Relaxed structures from a DFT study of W on Hf's site next to a vacancy of Hf in HfO2 (P21/c)

They can include metastable forms and reference structures, such as a clean host or a free molecule. Learned potentials proposed many of the starting structures, and made any amorphous part.

A periodic cell (Hf46O96W, charge -3, net moment 1 μB), relaxed in HSE06:
143
Lattice="-4.2489 10.3633 -5.2169 4.2489 10.3633 5.2169 11.0918 -5.1816 -5.2374" pbc="T T T"
O 6.027 6.623 -7.794
O 6.513 3.711 -7.672
O 6.712 9.061 -7.733
O 8.486 0.882 -7.051
O 3.324 6.021 -7.017
O 8.485 11.253 -7.033
Hf 5.151 4.987 -6.806
Hf 5.103 10.123 -6.773
O 8.561 5.987 -6.696
Hf 7.267 2.367 -6.35
Hf 2.2 7.54 -6.309
Hf 7.298 7.508 -6.341
O 9.022 3.474 -6.065
O 9.026 8.645 -6.056
O 8.974 -1.672 -6.024
O 3.905 3.475 -6.018
O -1.189 8.642 -6.003
O 3.911 8.63 -6.028
O 10.691 -3.798 -5.501
O 5.737 1.257 -5.353
O 10.845 1.278 -5.356
O 10.838 6.414 -5.375
O 0.624 6.43 -5.325
O 5.728 6.418 -5.276
O 0.624 11.611 -5.328
O 5.734 11.614 -5.348
O 10.864 11.576 -5.34
O 6.233 3.923 -5.096
O 1.116 9.106 -5.115
O 6.221 9.102 -5.134
O 8.052 1.73 -4.428
O 2.924 6.91 -4.401
O 2.928 12.084 -4.42
O 8.055 12.092 -4.431
O -2.209 12.233 -4.392
O 7.987 6.978 -4.345
Hf 4.66 2.822 -4.152
Hf 9.765 2.809 -4.161
Hf 9.751 7.974 -4.164
Hf 9.812 13.237 -4.154
Hf 9.843 -2.475 -4.128
Hf -0.433 7.98 -4.126
Hf 4.664 7.982 -4.144
Hf -0.536 13.143 -4.147
Hf 4.644 13.165 -4.147
Hf 6.908 0.203 -3.7
Hf 11.986 0.223 -3.714
Hf 1.758 5.379 -3.679
Hf 6.865 5.405 -3.701
Hf 11.972 5.399 -3.731
Hf 1.742 10.567 -3.68
Hf 6.89 10.589 -3.728
Hf 11.986 10.576 -3.721
Hf 6.869 15.765 -3.699
O 8.61 -0.89 -3.419
O 3.489 4.326 -3.419
O 8.589 4.324 -3.441
O 3.495 9.509 -3.433
O 8.601 9.505 -3.438
O 3.47 14.676 -3.425
O 8.556 14.689 -3.435
O -1.433 9.575 -3.29
O 10.391 6.503 -2.757
O 10.417 11.632 -2.758
O 5.32 1.333 -2.733
O 10.412 1.342 -2.746
O 0.191 6.509 -2.722
O 5.3 6.525 -2.701
O 0.164 11.667 -2.693
O 5.319 11.698 -2.748
O 5.281 16.883 -2.73
O 5.794 -1.342 -2.504
O 0.665 3.835 -2.489
O 5.787 3.847 -2.503
O 10.89 3.842 -2.542
O 0.783 9 -2.506
O 5.797 9.026 -2.517
O 10.897 9.006 -2.517
O 0.674 14.205 -2.481
O 5.767 14.205 -2.506
O 2.512 0.858 -1.817
O 7.622 0.858 -1.81
O 7.599 6.025 -1.786
O 2.499 6.05 -1.794
O 12.691 6.058 -1.849
O 2.522 11.248 -1.823
O 7.616 11.227 -1.821
O 2.489 16.4 -1.79
W -1.024 10.115 -1.617
Hf 9.343 10.145 -1.551
Hf 4.218 -0.219 -1.527
Hf -0.898 4.944 -1.507
Hf 4.228 4.962 -1.512
Hf 9.333 4.967 -1.545
Hf 4.234 10.154 -1.548
Hf -0.891 15.329 -1.519
Hf 4.194 15.324 -1.526
Hf 6.431 2.373 -1.088
Hf 11.559 2.384 -1.092
Hf 1.325 7.569 -1.095
Hf 6.435 7.554 -1.088
Hf 11.573 7.558 -1.094
Hf 1.299 12.713 -1.089
Hf 6.464 12.753 -1.098
Hf 1.293 17.978 -1.062
Hf 1.329 2.315 -0.983
O 8.161 3.443 -0.832
O 3.074 3.466 -0.844
O 13.169 3.542 -0.804
O 8.157 8.632 -0.825
O 3.06 8.652 -0.812
O 3.043 13.811 -0.805
O 4.861 6.446 -0.1
O 9.975 6.442 -0.133
O 4.889 11.625 -0.143
O 0.176 9.15 0.037
O 0.15 19.365 -0.041
O 5.379 3.938 0.099
O 10.438 3.933 0.096
O 0.234 3.964 0.117
O 5.366 9.115 0.083
O 10.453 9.117 0.103
O 0.249 14.263 0.12
O 5.354 14.284 0.115
O 7.171 6.906 0.806
O 12.275 6.915 0.802
O 2.045 6.954 0.814
O 2.066 12.075 0.794
O 7.197 12.086 0.789
O 2.064 17.31 0.839
Hf 3.786 8.008 1.085
Hf 8.901 7.986 1.074
Hf 3.796 13.159 1.091
Hf 5.986 5.394 1.537
Hf 6.009 10.585 1.509
O 2.657 4.402 1.779
O 2.595 9.493 1.801
O 7.736 9.49 1.797
O 2.614 14.665 1.803
O 4.452 11.667 2.44
O 4.436 6.543 2.506
O 4.945 9.043 2.663
Hf 3.372 10.167 3.723

A periodic cell (Hf46O96W, charge -1, net moment 1 μB), relaxed in HSE06:
143
Lattice="-4.2489 10.3633 -5.2169 4.2489 10.3633 5.2169 11.0918 -5.1816 -5.2374" pbc="T T T"
W 7.9 5.433 -8.846
O 6.147 6.478 -8.016
O 6.685 3.869 -7.742
O 6.64 9.008 -7.727
O 8.31 5.931 -7.158
O 8.46 0.862 -7.009
O 3.368 6.055 -7.032
O 8.475 11.228 -7.03
Hf 5.085 4.976 -6.768
Hf 5.086 10.148 -6.76
Hf 7.229 2.346 -6.327
Hf 2.188 7.57 -6.316
Hf 7.292 7.564 -6.314
O 9.153 3.205 -6.219
O 9.032 8.591 -6.075
O 9.037 -1.748 -6.043
O 3.924 3.461 -6.021
O -1.173 8.623 -6.041
O 3.917 8.641 -6.043
O 5.735 6.43 -5.357
O 0.599 11.625 -5.352
O 10.925 -3.932 -5.297
O 5.712 1.238 -5.343
O 10.837 1.236 -5.347
O 0.613 6.459 -5.312
O 5.745 11.611 -5.346
O 10.854 11.668 -5.341
O 10.939 6.545 -5.2
O 1.115 9.124 -5.177
O 6.24 3.913 -5.129
O 6.226 9.096 -5.124
O 8.041 1.736 -4.452
O 8.039 6.892 -4.455
O 2.935 6.901 -4.434
O 2.939 12.063 -4.445
O 8.053 12.091 -4.419
O -2.217 12.034 -4.324
Hf 9.764 -2.388 -4.153
Hf 9.802 7.93 -4.174
Hf 4.647 2.81 -4.128
Hf 9.821 2.812 -4.136
Hf -0.407 7.974 -4.128
Hf 4.642 7.998 -4.135
Hf -0.385 13.199 -4.092
Hf 4.628 13.154 -4.137
Hf 9.776 13.199 -4.142
Hf 6.886 0.222 -3.724
Hf 12.009 0.22 -3.725
Hf 1.754 5.415 -3.678
Hf 6.876 5.393 -3.709
Hf 11.964 5.387 -3.746
O -1.828 9.521 -3.666
Hf 6.886 10.575 -3.702
Hf 11.985 10.584 -3.715
Hf 6.854 15.755 -3.691
Hf 1.702 10.558 -3.648
O 8.6 4.309 -3.472
O 8.6 -0.866 -3.44
O 3.462 4.307 -3.405
O 3.509 9.506 -3.425
O 8.597 9.497 -3.439
O 3.473 14.676 -3.405
O 8.568 14.659 -3.405
O 0.316 11.822 -2.784
O 5.316 1.332 -2.739
O 10.434 1.337 -2.741
O 0.143 6.47 -2.722
O 5.295 6.515 -2.734
O 10.396 6.5 -2.683
O 0.772 8.922 -2.669
O 5.32 11.702 -2.728
O 10.409 11.706 -2.728
O 5.301 16.884 -2.713
O 5.8 -1.335 -2.536
O 0.673 3.837 -2.491
O 5.77 3.849 -2.501
O 10.878 3.85 -2.455
O 5.805 9.022 -2.499
O 10.911 9.016 -2.521
O 5.777 14.213 -2.486
O 0.678 14.274 -2.48
O 2.502 0.874 -1.783
O 7.626 0.874 -1.838
O 7.607 6.045 -1.829
O 2.478 6.072 -1.81
O 12.738 6.06 -1.824
O 2.532 11.222 -1.807
O 7.618 11.23 -1.809
O 2.503 16.435 -1.796
Hf 9.322 10.116 -1.556
Hf 4.232 -0.215 -1.54
Hf -0.892 4.963 -1.517
Hf 4.18 4.978 -1.522
Hf 9.331 4.965 -1.526
Hf 4.219 10.142 -1.528
Hf -0.888 15.338 -1.507
Hf 4.205 15.314 -1.512
Hf 1.315 2.39 -1.108
Hf 6.439 2.36 -1.088
Hf 11.558 2.377 -1.084
Hf 6.43 7.547 -1.091
Hf 11.55 7.542 -1.102
Hf 1.245 7.662 -1.105
Hf 1.28 12.669 -1.085
Hf 6.444 12.739 -1.088
Hf 1.349 17.936 -1.069
O 3.03 3.446 -0.775
O 8.149 3.46 -0.816
O 13.288 3.465 -0.805
O 3.041 8.642 -0.805
O 8.158 8.626 -0.816
O 3.027 13.829 -0.799
O 4.88 6.428 -0.117
O 9.976 6.427 -0.102
O 4.901 11.617 -0.114
O 0.253 3.912 0.116
O 5.361 3.928 0.122
O 10.455 3.917 0.125
O 5.353 9.099 0.125
O 10.472 9.101 0.085
O 0.225 14.348 0.107
O 5.356 14.302 0.11
O 0.229 19.573 0.205
O 0.348 8.977 0.273
O 2.102 6.854 0.792
O 7.188 6.903 0.799
O 12.291 6.89 0.789
O 2.167 12.004 0.782
O 7.183 12.092 0.816
O 2.067 17.289 0.835
Hf 3.759 7.989 1.086
Hf 8.905 7.989 1.076
Hf 3.773 13.166 1.065
Hf 6.004 5.411 1.535
Hf 6.002 10.575 1.531
O 2.605 4.281 1.827
O 2.634 9.486 1.836
O 7.727 9.502 1.789
O 2.597 14.668 1.811
O 4.441 6.534 2.506
O 4.448 11.706 2.514
O 4.936 9.045 2.766
Hf 3.355 10.164 3.709

A periodic cell (Hf46O96W), relaxed in HSE06:
143
Lattice="-4.2489 10.3633 -5.2169 4.2489 10.3633 5.2169 11.0918 -5.1816 -5.2374" pbc="T T T"
Hf 7.724 5.392 -8.967
O 6.114 6.572 -8.101
O 6.641 3.875 -7.731
O 6.418 8.877 -7.718
O 8.488 0.888 -7.056
O 3.393 6.077 -7.063
O 8.434 6.078 -7.075
Hf 5.065 4.938 -6.753
Hf 5.124 10.212 -6.754
Hf 7.321 2.391 -6.319
Hf 2.213 7.57 -6.308
Hf 7.289 7.576 -6.321
O 3.883 3.492 -6.003
O 9.005 3.496 -6.024
O -1.211 8.654 -6.026
O 3.885 8.696 -5.991
O 8.94 8.742 -6.008
O 8.992 -1.673 -5.914
O 10.865 1.356 -5.454
O 0.648 6.438 -5.354
O 5.744 6.438 -5.386
O 10.833 6.446 -5.36
O 0.671 11.59 -5.367
O 10.877 11.616 -5.356
O 10.784 -3.901 -5.333
O 5.74 1.266 -5.343
O 5.753 11.616 -5.295
O 6.211 3.918 -5.112
O 1.107 9.097 -5.107
O 6.222 9.118 -5.101
O 11.153 -1.447 -5.034
O 8.106 11.991 -4.573
O 8.083 1.666 -4.458
O -2.169 12.031 -4.459
O 2.957 6.875 -4.43
O 8.056 6.889 -4.449
O 2.966 12.048 -4.425
Hf -0.476 7.995 -4.167
Hf 9.753 8.009 -4.153
Hf 9.763 13.148 -4.196
W 9.796 -2.29 -4.107
Hf 9.843 2.724 -4.128
Hf 4.642 2.823 -4.132
Hf 4.653 7.992 -4.143
Hf -0.465 13.171 -4.145
Hf 4.68 13.157 -4.145
Hf 6.838 0.236 -3.735
Hf 1.763 5.398 -3.691
Hf 6.901 5.38 -3.704
Hf 11.976 5.423 -3.727
Hf 1.766 10.581 -3.704
Hf 6.872 10.596 -3.705
Hf 11.979 10.576 -3.722
Hf 6.902 15.758 -3.709
O 8.598 -0.974 -3.498
O 3.465 4.312 -3.391
O 8.592 4.27 -3.412
O -1.66 9.483 -3.41
O 8.57 9.472 -3.386
O 8.57 14.628 -3.412
O 3.515 14.665 -3.42
O 3.422 9.407 -3.322
O 5.299 1.331 -2.758
O 0.185 6.517 -2.78
O 5.314 6.507 -2.73
O 10.407 6.554 -2.74
O 0.203 11.687 -2.731
O 5.287 11.681 -2.695
O 10.426 11.707 -2.746
O 5.334 16.875 -2.749
O 10.25 1.442 -2.588
O 5.787 -1.335 -2.515
O 5.781 3.842 -2.502
O 10.921 3.938 -2.532
O 0.63 9.027 -2.52
O 5.764 9.03 -2.475
O 10.904 9.05 -2.503
O 0.808 14.203 -2.471
O 5.827 14.215 -2.512
O 0.664 3.889 -2.429
O 12.956 1.103 -2.036
O 7.593 0.829 -1.86
O 7.647 11.297 -1.856
O 2.501 0.867 -1.82
O 2.472 6.069 -1.756
O 7.629 6.064 -1.823
O 12.727 6.114 -1.829
O 2.489 11.184 -1.775
O 2.558 16.431 -1.825
Hf -0.861 15.252 -1.634
Hf 4.224 -0.218 -1.534
Hf -0.889 5.012 -1.465
Hf 4.204 4.972 -1.506
Hf 9.336 4.959 -1.549
Hf 4.177 10.079 -1.463
Hf -0.937 10.165 -1.523
Hf 9.324 10.157 -1.539
Hf 4.242 15.332 -1.535
Hf 11.56 2.409 -1.217
Hf 1.215 7.589 -1.19
Hf 1.33 2.374 -1.074
Hf 6.455 2.365 -1.104
Hf 6.426 7.546 -1.082
Hf 11.55 7.584 -1.107
Hf 1.351 12.734 -1.079
Hf 6.416 12.727 -1.085
Hf 1.335 17.89 -1.083
O 3.045 3.446 -0.824
O 8.162 3.457 -0.803
O 13.251 3.546 -0.808
O 8.14 8.662 -0.799
O 3.076 13.824 -0.793
O 2.961 8.515 -0.634
O 4.841 6.439 -0.082
O 10.075 6.448 -0.113
O 4.865 11.598 -0.103
O 5.373 3.914 0.093
O 10.484 3.919 0.081
O 0.272 9.11 0.105
O 5.326 9.085 0.143
O 10.458 9.11 0.102
O 0.232 14.267 0.106
O 5.362 14.282 0.138
O 0.246 19.47 0.102
O 7.208 6.874 0.772
O 12.452 6.951 0.812
O 2.057 12.13 0.813
O 7.19 12.065 0.781
O 2.092 17.235 0.783
Hf 8.896 7.988 1.079
Hf 3.776 13.189 1.111
Hf 3.777 7.993 1.23
Hf 6.037 5.369 1.511
Hf 6.004 10.584 1.521
O 2.756 4.234 1.835
O 7.714 9.477 1.801
O 2.675 9.639 1.765
O 2.598 14.659 1.866
O 1.915 7.189 2.093
O 4.515 6.494 2.507
O 4.464 11.73 2.51
O 4.904 9.019 2.734
Hf 3.332 10.19 3.699

A periodic cell (Hf46O96W, charge +2, net moment 2 μB), relaxed in HSE06:
143
Lattice="-4.2489 10.3633 -5.2169 4.2489 10.3633 5.2169 11.0918 -5.1816 -5.2374" pbc="T T T"
Hf 7.712 5.388 -8.962
O 6.108 6.581 -8.097
O 6.636 3.883 -7.739
O 6.443 8.893 -7.727
O 3.388 6.079 -7.069
O 8.431 6.08 -7.076
O 8.499 0.882 -7.04
Hf 5.062 4.939 -6.755
Hf 5.118 10.193 -6.747
Hf 7.323 2.393 -6.315
Hf 2.204 7.567 -6.309
Hf 7.285 7.58 -6.328
O 8.948 8.798 -6.059
O 3.879 3.503 -5.999
O 9.013 3.487 -6.026
O -1.202 8.652 -6.035
O 3.884 8.685 -5.996
O 9.007 -1.685 -5.908
O 10.896 1.356 -5.436
O 5.75 6.437 -5.392
O 10.829 6.454 -5.372
O 0.652 11.607 -5.374
O 10.863 11.62 -5.36
O 10.795 -3.919 -5.332
O 5.748 1.266 -5.343
O 0.634 6.442 -5.35
O 5.709 11.611 -5.247
O 6.217 3.918 -5.123
O 1.105 9.106 -5.119
O 6.223 9.115 -5.111
O 11.167 -1.445 -5.03
O 8.123 11.922 -4.628
O 8.095 1.662 -4.453
O 8.065 6.904 -4.465
O 2.95 6.872 -4.432
O -2.184 12.085 -4.422
O 2.937 12.054 -4.428
Hf -0.474 7.993 -4.166
Hf 4.651 7.977 -4.151
Hf -0.415 13.057 -4.232
Hf 9.747 13.148 -4.184
W 9.794 -2.291 -4.106
Hf 9.847 2.715 -4.121
Hf 4.651 2.826 -4.136
Hf 9.756 7.999 -4.146
Hf 4.63 13.155 -4.106
Hf 6.841 0.232 -3.739
Hf 1.759 5.394 -3.69
Hf 6.904 5.379 -3.725
Hf 11.975 5.396 -3.722
Hf 1.78 10.554 -3.708
Hf 6.863 10.572 -3.689
Hf 12.009 10.579 -3.684
Hf 6.892 15.773 -3.691
O 8.606 -0.98 -3.49
O 3.463 4.308 -3.386
O 8.603 4.275 -3.422
O -1.659 9.5 -3.427
O 8.574 9.463 -3.391
O 3.454 14.648 -3.397
O 8.546 14.606 -3.414
O 3.435 9.409 -3.332
O 5.307 1.332 -2.758
O 0.183 6.515 -2.773
O 10.415 6.545 -2.75
O 5.323 6.503 -2.741
O 0.22 11.681 -2.747
O 5.277 11.678 -2.677
O 10.436 11.71 -2.747
O 5.313 16.872 -2.745
O 5.792 -1.34 -2.524
O 10.281 1.446 -2.537
O 5.792 3.847 -2.514
O 10.924 3.919 -2.516
O 0.628 9.028 -2.527
O 5.774 9.029 -2.485
O 10.909 9.042 -2.505
O 0.643 14.224 -2.5
O 5.793 14.219 -2.506
O 0.666 3.883 -2.429
O 12.947 1.216 -2.223
O 7.601 0.827 -1.86
O 7.654 11.308 -1.87
O 2.508 0.881 -1.808
O 2.478 6.074 -1.754
O 7.641 6.07 -1.844
O 12.736 6.095 -1.838
O 2.495 11.186 -1.788
O 2.516 16.415 -1.821
Hf 4.231 -0.223 -1.554
Hf 9.326 4.974 -1.563
Hf -0.871 5.011 -1.45
Hf 4.203 4.97 -1.52
Hf 4.194 10.101 -1.483
Hf -0.949 10.159 -1.526
Hf 9.332 10.158 -1.542
Hf -0.797 15.321 -1.471
Hf 4.221 15.335 -1.522
Hf 1.226 7.6 -1.199
Hf 1.304 2.375 -1.08
Hf 6.477 2.375 -1.128
Hf 11.417 2.452 -1.079
Hf 6.452 7.545 -1.111
Hf 11.562 7.578 -1.106
Hf 1.346 12.701 -1.078
Hf 6.418 12.736 -1.082
Hf 1.351 17.922 -1.087
O 3.03 3.45 -0.811
O 8.173 3.459 -0.8
O 13.222 3.485 -0.819
O 8.149 8.661 -0.805
O 3.027 13.833 -0.789
O 2.98 8.538 -0.646
O 10.081 6.44 -0.114
O 4.855 6.451 -0.097
O 4.867 11.603 -0.096
O 5.378 3.909 0.083
O 10.461 3.909 0.108
O 0.27 9.109 0.105
O 5.361 9.103 0.128
O 10.467 9.105 0.096
O 0.243 14.283 0.109
O 5.335 14.282 0.137
O 0.217 19.455 0.1
O 7.203 6.873 0.765
O 12.457 6.945 0.812
O 2.068 12.073 0.787
O 7.197 12.078 0.779
O 2.078 17.25 0.786
Hf 8.901 7.99 1.073
Hf 3.771 13.179 1.109
Hf 3.907 8.035 1.156
Hf 6.02 5.392 1.498
Hf 6.022 10.613 1.533
O 2.953 4.381 1.785
O 1.897 6.962 1.843
O 2.626 9.491 1.817
O 7.72 9.483 1.797
O 2.595 14.64 1.884
O 4.501 6.541 2.514
O 4.444 11.718 2.511
O 4.939 9.053 2.725
Hf 3.321 10.155 3.704

A periodic cell (Hf46O96W, charge +1, net moment 1 μB), relaxed in HSE06:
143
Lattice="-4.2489 10.3633 -5.2169 4.2489 10.3633 5.2169 11.0918 -5.1816 -5.2374" pbc="T T T"
Hf 7.719 5.389 -8.97
O 6.113 6.572 -8.105
O 6.639 3.869 -7.739
O 6.423 8.88 -7.718
O 8.494 0.885 -7.058
O 3.397 6.078 -7.068
O 8.434 6.082 -7.081
Hf 5.072 4.937 -6.76
Hf 5.112 10.194 -6.749
Hf 7.331 2.389 -6.321
Hf 2.205 7.568 -6.308
Hf 7.299 7.584 -6.324
O 3.887 3.503 -5.999
O 9.012 3.493 -6.016
O -1.216 8.664 -6.023
O 3.881 8.687 -5.997
O 8.943 8.779 -5.998
O 8.996 -1.68 -5.911
O 10.883 1.355 -5.445
O 5.753 6.438 -5.396
O 10.838 6.442 -5.356
O 0.664 11.599 -5.365
O 10.86 11.608 -5.389
O 10.785 -3.916 -5.337
O 5.753 1.268 -5.346
O 0.64 6.439 -5.348
O 5.711 11.611 -5.253
O 6.221 3.918 -5.118
O 1.102 9.097 -5.11
O 6.219 9.118 -5.108
O 11.154 -1.451 -5.03
O 8.119 11.927 -4.627
O 8.1 1.657 -4.456
O 8.066 6.888 -4.459
O -2.171 12.031 -4.458
O 2.955 6.87 -4.434
O 2.945 12.062 -4.417
Hf -0.482 7.995 -4.166
Hf 4.647 7.986 -4.15
Hf 9.76 13.133 -4.2
W 9.797 -2.294 -4.106
Hf 9.849 2.715 -4.122
Hf 4.654 2.829 -4.133
Hf 9.757 8.006 -4.15
Hf -0.485 13.185 -4.137
Hf 4.639 13.155 -4.111
Hf 6.842 0.235 -3.734
Hf 1.761 5.397 -3.687
Hf 6.903 5.38 -3.723
Hf 11.98 5.402 -3.722
Hf 1.751 10.582 -3.71
Hf 6.867 10.572 -3.689
Hf 11.99 10.569 -3.719
Hf 6.902 15.77 -3.692
O 8.601 -0.977 -3.491
O 3.464 4.307 -3.383
O 8.6 4.267 -3.414
O -1.668 9.478 -3.407
O 8.564 9.455 -3.373
O 8.556 14.603 -3.42
O 3.501 14.67 -3.406
O 3.428 9.42 -3.343
O 5.306 1.334 -2.758
O 0.184 6.519 -2.775
O 10.432 11.698 -2.76
O 5.326 6.507 -2.747
O 10.418 6.54 -2.742
O 0.199 11.696 -2.728
O 5.284 11.68 -2.68
O 5.33 16.878 -2.742
O 5.792 -1.332 -2.514
O 10.289 1.439 -2.541
O 5.788 3.847 -2.503
O 10.926 3.915 -2.518
O 0.628 9.034 -2.522
O 5.77 9.031 -2.487
O 10.907 9.041 -2.505
O 0.802 14.211 -2.459
O 5.813 14.218 -2.503
O 0.664 3.884 -2.427
O 12.977 1.272 -2.253
O 7.599 0.836 -1.856
O 7.659 11.31 -1.87
O 2.518 0.891 -1.827
O 2.48 6.083 -1.759
O 7.642 6.069 -1.841
O 12.737 6.092 -1.832
O 2.494 11.191 -1.792
O 2.549 16.433 -1.826
Hf 9.325 4.968 -1.561
Hf -0.806 15.243 -1.613
Hf 4.231 -0.213 -1.532
Hf -0.883 5.009 -1.46
Hf 4.203 4.972 -1.514
Hf 4.186 10.104 -1.492
Hf -0.942 10.168 -1.522
Hf 9.335 10.157 -1.54
Hf 4.236 15.333 -1.519
Hf 1.221 7.601 -1.198
Hf 1.322 2.37 -1.07
Hf 6.452 2.369 -1.105
Hf 11.426 2.447 -1.086
Hf 6.454 7.547 -1.112
Hf 11.558 7.574 -1.106
Hf 1.356 12.718 -1.075
Hf 6.424 12.736 -1.081
Hf 1.342 17.898 -1.093
O 3.026 3.47 -0.801
O 8.165 3.461 -0.793
O 13.223 3.49 -0.822
O 8.15 8.666 -0.799
O 3.069 13.823 -0.782
O 2.98 8.542 -0.653
O 10.08 6.437 -0.111
O 4.863 6.458 -0.109
O 4.875 11.602 -0.097
O 5.361 3.926 0.098
O 10.468 3.908 0.102
O 0.274 9.104 0.108
O 5.363 9.104 0.122
O 10.466 9.106 0.101
O 0.244 14.259 0.107
O 5.36 14.282 0.144
O 0.221 19.456 0.093
O 7.211 6.877 0.761
O 12.453 6.945 0.812
O 2.082 12.076 0.805
O 7.207 12.073 0.774
O 2.079 17.236 0.776
Hf 3.909 8.029 1.147
Hf 8.902 7.994 1.08
Hf 3.781 13.18 1.116
Hf 6.045 5.378 1.502
Hf 6.028 10.61 1.529
O 1.911 6.988 1.801
O 2.638 9.502 1.81
O 7.723 9.481 1.803
O 2.728 4.237 1.887
O 2.595 14.644 1.873
O 4.513 6.514 2.48
O 4.454 11.712 2.513
O 4.94 9.037 2.72
Hf 3.327 10.156 3.7

A periodic cell (Hf46O96W), relaxed in HSE06:
143
Lattice="-4.2489 10.3633 -5.2169 4.2489 10.3633 5.2169 11.0918 -5.1816 -5.2374" pbc="T T T"
Hf 7.729 5.388 -8.968
O 6.117 6.565 -8.105
O 6.642 3.87 -7.734
O 6.417 8.871 -7.72
O 8.483 0.884 -7.063
O 3.399 6.075 -7.068
O 8.443 6.083 -7.082
Hf 5.069 4.932 -6.755
Hf 5.118 10.198 -6.756
Hf 7.325 2.388 -6.322
Hf 2.211 7.565 -6.309
Hf 7.295 7.573 -6.324
O 3.882 3.496 -5.997
O 9 3.499 -6.017
O -1.21 8.66 -6.018
O 3.883 8.689 -5.994
O 8.921 8.773 -5.993
O 8.99 -1.676 -5.912
O 10.837 1.354 -5.464
O 0.65 6.435 -5.35
O 5.75 6.435 -5.391
O 10.833 6.449 -5.365
O 0.671 11.589 -5.366
O 10.872 11.626 -5.373
O 10.787 -3.901 -5.335
O 5.745 1.264 -5.347
O 5.748 11.611 -5.284
O 6.213 3.915 -5.112
O 1.108 9.092 -5.103
O 6.217 9.114 -5.108
O 11.153 -1.451 -5.035
O 8.138 11.932 -4.634
O 8.086 1.662 -4.457
O 8.064 6.881 -4.458
O -2.159 12.011 -4.473
O 2.961 6.866 -4.433
O 2.964 12.046 -4.427
Hf -0.473 7.99 -4.161
Hf 9.757 8.01 -4.158
Hf 9.769 13.144 -4.208
W 9.8 -2.296 -4.11
Hf 9.849 2.714 -4.127
Hf 4.645 2.821 -4.132
Hf 4.653 7.986 -4.146
Hf -0.469 13.17 -4.14
Hf 4.669 13.154 -4.136
Hf 6.841 0.233 -3.736
Hf 1.764 5.395 -3.687
Hf 6.907 5.377 -3.709
Hf 11.986 5.417 -3.727
Hf 1.765 10.578 -3.701
Hf 6.872 10.579 -3.704
Hf 11.977 10.574 -3.734
Hf 6.906 15.757 -3.706
O 8.598 -0.979 -3.495
O 3.464 4.302 -3.385
O 8.602 4.263 -3.409
O -1.659 9.472 -3.402
O 8.562 9.455 -3.375
O 8.56 14.602 -3.407
O 3.509 14.656 -3.412
O 3.428 9.411 -3.332
O 5.303 1.329 -2.759
O 0.19 6.513 -2.774
O 10.425 11.702 -2.757
O 5.323 6.504 -2.738
O 10.412 6.543 -2.744
O 0.204 11.687 -2.732
O 5.293 11.678 -2.695
O 5.339 16.872 -2.749
O 10.269 1.432 -2.574
O 5.789 -1.337 -2.512
O 5.786 3.84 -2.501
O 10.942 3.911 -2.529
O 0.636 9.018 -2.508
O 5.771 9.029 -2.489
O 10.904 9.044 -2.506
O 0.775 14.221 -2.475
O 5.825 14.213 -2.511
O 0.663 3.887 -2.431
O 13.002 1.254 -2.206
O 7.597 0.829 -1.86
O 7.66 11.31 -1.878
O 2.511 0.876 -1.831
O 2.48 6.072 -1.759
O 7.642 6.063 -1.83
O 12.733 6.118 -1.834
O 2.492 11.196 -1.782
O 2.573 16.437 -1.831
Hf -0.907 15.285 -1.666
Hf 9.341 4.955 -1.557
Hf 4.225 -0.22 -1.533
Hf -0.895 5.007 -1.471
Hf 4.208 4.97 -1.506
Hf 4.18 10.086 -1.473
Hf -0.932 10.159 -1.519
Hf 9.33 10.155 -1.542
Hf 4.245 15.329 -1.53
Hf 11.523 2.397 -1.172
Hf 1.221 7.577 -1.167
Hf 1.332 2.37 -1.078
Hf 6.454 2.363 -1.104
Hf 6.435 7.548 -1.09
Hf 11.551 7.579 -1.109
Hf 1.34 12.745 -1.084
Hf 6.42 12.726 -1.085
Hf 1.342 17.889 -1.093
O 3.04 3.455 -0.814
O 8.164 3.456 -0.8
O 13.232 3.552 -0.804
O 8.145 8.666 -0.797
O 3.067 13.831 -0.792
O 2.968 8.534 -0.651
O 4.861 6.441 -0.097
O 10.08 6.439 -0.114
O 4.864 11.604 -0.105
O 5.369 3.913 0.097
O 10.484 3.907 0.086
O 0.266 9.111 0.106
O 5.349 9.097 0.117
O 10.462 9.107 0.102
O 0.223 14.273 0.1
O 5.361 14.279 0.138
O 0.241 19.467 0.101
O 7.219 6.869 0.763
O 12.456 6.942 0.81
O 2.058 12.121 0.803
O 7.199 12.054 0.77
O 2.094 17.228 0.777
Hf 8.899 7.988 1.079
Hf 3.776 13.185 1.108
Hf 3.791 7.989 1.205
Hf 6.043 5.373 1.509
Hf 6.005 10.581 1.517
O 2.012 6.995 1.71
O 7.716 9.47 1.805
O 2.672 9.621 1.788
O 2.693 4.181 1.862
O 2.593 14.652 1.864
O 4.542 6.5 2.499
O 4.465 11.727 2.508
O 4.913 9.022 2.73
Hf 3.332 10.182 3.699
